Simulation summary

| Crystal | Symmetry | Case | Functional | Remark | Result |
|---|---|---|---|---|---|
| TiBi<sub>4</sub> intermetallic | #124 | (101) surface, 8.9 Å thick layer | vdW-DF | doubtful: the average over energy may be far from the value at the Fermi level itself, and can even change the other way | density of electronic states g(E) within roughly 0.2 eV on either side of the Fermi level 0.573 states/eV per atom |
| YRhPdIn intermetallic | #216 | (110) surface, 4.7 Å thick layer | HSE | - | density of electronic states g(E) within roughly 0.2 eV on either side of the Fermi level 0.408 states/eV per atom |
| Ni<sub>2</sub>AgIn<sub>2</sub> intermetallic | #164 | (11-20) surface, 8.6 Å thick layer | r²SCAN | doubtful | density of electronic states g(E) within roughly 0.2 eV on either side of the Fermi level 0.590 states/eV per atom |
| Sr<sub>2</sub>CuGa intermetallic | #160 | (11-20) surface, 8.7 Å thick layer | GGA-PBEsol | - | density of electronic states g(E) within roughly 0.2 eV on either side of the Fermi level 0.905 states/eV per atom |
| BaAuNiSn<sub>2</sub> intermetallic | #129 | (100) surface, 7.0 Å thick layer | r²SCAN+rVV10 | - | density of electronic states g(E) within roughly 0.2 eV on either side of the Fermi level 0.634 states/eV per atom |
| InSb<sub>2</sub>Se | #160 | sheet, 2L | HSEsol | - | density of electronic states g(E) within roughly 0.2 eV on either side of the Fermi level 0.328 states/eV per atom |
| barium ruthenium rhodium phosphide (BaRuRhP<sub>2</sub>) | #119 | (100) surface, 7.9 Å thick layer | TASK | - | density of electronic states g(E) within roughly 0.2 eV on either side of the Fermi level 0.507 states/eV per atom |
| Ti<sub>2</sub>Co<sub>7</sub> intermetallic | - | (001) film, thickness ≈ 12 Å, Ni substituted for the outermost Co | GGA-PBEsol | - | density of electronic states g(E) within roughly 0.2 eV on either side of the Fermi level 1.278 states/eV per atom; spin polarization near the Fermi level -37.34 %; maximum spin magnetic moment on a single atom 1.271 μB |
| Sr<sub>2</sub>PdAl intermetallic | #160 | (11-20) surface, 17.4 Å thick layer | SG4 | - | density of electronic states g(E) within roughly 0.2 eV on either side of the Fermi level 0.798 states/eV per atom |
| titanium niobium antimonide (TiNbSb) | #129 | - | GGA-PBEsol | - | density of electronic states g(E) within roughly 0.2 eV on either side of the Fermi level 0.596 states/eV per atom; Voigt–Reuss–Hill shear modulus 82.30 GPa; Hill-averaged Young's modulus 208.3 GPa; elastic stiffness constant C<sub>11</sub> 230.0 GPa; elastic stiffness constant C<sub>12</sub> 103.8 GPa; elastic stiffness constant C<sub>13</sub> 92.09 GPa |
| Sc<sub>2</sub>Y<sub>2</sub>Ge<sub>2</sub>N | #139 | - | LDA | - | density of electronic states g(E) within roughly 0.2 eV on either side of the Fermi level 0.821 states/eV per atom |
| zirconium zinc carbide (Zr<sub>2</sub>ZnC) | - | (001) film, around 9 Å in thickness, indices relative to the ordered structure's axes, outermost Zn exchanged for Cd | GGA-PBEsol | - | density of electronic states g(E) within roughly 0.2 eV on either side of the Fermi level 0.560 states/eV per atom |
| Fe<sub>5</sub>Ni<sub>7</sub> intermetallic | #12 | (100) surface, 5.3 Å thick layer | PBEsol+SOC | - | density of electronic states g(E) within roughly 0.2 eV on either side of the Fermi level 1.117 states/eV per atom; maximum spin magnetic moment on a single atom 2.943 μB; maximum on-site orbital magnetic moment (absolute value) 0.067 μB |
| barium strontium fluoride (BaSrF<sub>2</sub>) | #166 | (11-20) surface, 6.6 Å thick layer | r²SCAN | - | density of electronic states g(E) within roughly 0.2 eV on either side of the Fermi level 0.315 states/eV per atom |
| barium rhodium germanide (BaRhGe<sub>3</sub>) | #107 | (100) surface, 11.3 Å thick layer | r²SCAN | - | density of electronic states g(E) within roughly 0.2 eV on either side of the Fermi level 0.468 states/eV per atom |
| IrZn<sub>8</sub> intermetallic | #139 | (100) surface, 4.1 Å thick layer | r²SCAN | - | density of electronic states g(E) within roughly 0.2 eV on either side of the Fermi level 0.334 states/eV per atom |
| Fe<sub>2</sub>Pt<sub>2</sub>Ni<sub>5</sub> intermetallic | - | (100) film, around 12 Å in thickness, indices relative to the ordered structure's axes, outermost Ni exchanged for Co | HISS | - | density of electronic states g(E) within roughly 0.2 eV on either side of the Fermi level 0.293 states/eV per atom; spin polarization near the Fermi level -25.64 %; maximum spin magnetic moment on a single atom 3.309 μB |
| Au<sub>4</sub>CuGa intermetallic | - | (010) film, ~11 Å thick ({001} of the parent tetragonal lattice), outermost Au replaced by Ag | HSEsol | doubtful | density of electronic states g(E) within roughly 0.2 eV on either side of the Fermi level 0.303 states/eV per atom |
| ZrTi<sub>4</sub>Fe<sub>5</sub> intermetallic | #123 | - | r²SCAN | - | density of electronic states g(E) within roughly 0.2 eV on either side of the Fermi level 0.247 states/eV per atom |
| NiAuSnBi intermetallic | #156 | (11-20) surface, 4.2 Å thick layer | GGA-PBEsol | - | density of electronic states g(E) within roughly 0.2 eV on either side of the Fermi level 0.596 states/eV per atom |
| TaMnGe | P-62m | (10-10) surface, 22.2 Å film | HSE | - | density of electronic states g(E) within roughly 0.2 eV on either side of the Fermi level 0.290 states/eV per atom; spin polarization near the Fermi level 26.38 %; maximum spin magnetic moment on a single atom 3.845 μB |
| Ta4Mo | - | (001) film, about 8 Å thick ({100} on the underlying cubic axes), with V for the outermost Ta | rVV10 | - | density of electronic states g(E) within roughly 0.2 eV on either side of the Fermi level 1.294 states/eV per atom |
| MoPd4 | R-3m | (10-11) surface, 4.7 Å film | GGA-PBEsol | doubtful | density of electronic states g(E) within roughly 0.2 eV on either side of the Fermi level 1.335 states/eV per atom |
| Al4HfZr2C6 | R-3m | (0001) surface, 16.3 Å film | GGA-PBEsol | - | density of electronic states g(E) within roughly 0.2 eV on either side of the Fermi level 0.172 states/eV per atom |
| diyttrium carbide(001) | #227 | 12.8 Å thick layer | r²SCAN | - | density of electronic states g(E) within roughly 0.2 eV on either side of the Fermi level 0.668 states/eV per atom |
| TaW<sub>2</sub>Mo<sub>4</sub> intermetallic | #107 | (110) surface, 6.7 Å thick layer | HSE | - | density of electronic states g(E) within roughly 0.2 eV on either side of the Fermi level 0.772 states/eV per atom |
| Ru<sub>2</sub>LaGeN(100) | #63 | 3.9 Å thick layer | r²SCAN | - | density of electronic states g(E) within roughly 0.2 eV on either side of the Fermi level 0.574 states/eV per atom |
| Zr6ZnSb2 | P-62m | (10-10) surface, 6.6 Å film | LDA | - | density of electronic states g(E) within roughly 0.2 eV on either side of the Fermi level 1.452 states/eV per atom |
| Ta2W3 | - | (001) film, about 8 Å thick ({100} on the underlying cubic axes), with Mo for the outermost W | LDA+SOC | - | density of electronic states g(E) within roughly 0.2 eV on either side of the Fermi level 1.403 states/eV per atom |
| CaSc2Pd2 | P4/mbm | - | r²SCAN | doubtful | density of electronic states g(E) within roughly 0.2 eV on either side of the Fermi level 0.709 states/eV per atom |
| TaRu<sub>3</sub> intermetallic | #166 | (0001) surface, 21.9 Å thick layer | GGA-PBEsol | - | density of electronic states g(E) within roughly 0.2 eV on either side of the Fermi level 1.047 states/eV per atom |
| molybdenum(III) oxide(11-20) | #167 | 9.3 Å thick layer | r²SCAN | - | density of electronic states g(E) within roughly 0.2 eV on either side of the Fermi level 0.252 states/eV per atom |